compound; symmetry; method; formation energy [eV per atom]
trigonal WZrS2Se2; P3m1; rev-vdW-DF2; -0.96
rhombohedral ordered Mg0.6Hg0.2Zn0.2S; R3m; PET-MAD-S 1.6 (machine-learned potential); -1.24